DFT results

At the vdW-DF-cx level, W2CoNi2Si4 (tungsten cobalt nickel silicide) (P3m1) shows a formation energy of -0.05 eV per atom. According to r²SCAN, Ca2Au2Ag3 intermetallic (C2/m) has a density of states N(E) averaged over approximately EF ± 0.2 eV of 0.284 states/eV per atom. According to HSE, CdCu2GeSe2Te2 (C2) ((010) plane strained biaxially by -0.8%) has a calculated minimum vertical band gap of 0.826 eV, a total energy per atom referenced to zero strain of 0.830 meV/atom and an average in-plane stress (σxx + σyy)/2 (tensile > 0) of -0.515 GPa. At the rSCAN level, Ag5SbO4Se (P4/nmm) (remark: doubtful: the gap is so narrow that the bands may be crossed or inverted) shows a calculated electronic band gap of 0.06 eV.